crystal & symmetry & case & functional & DOS near E_F (about ±0.2 eV) [states/eV per atom] \\
\hline
Cu2Al3 & P-3m1 & at the lattice parameters of Pd2Al3 & vdW-DF-cx & 0.322 \\
TaSnS2Te2 & P-6m2 & - & DFT-PBE & 0.565 \\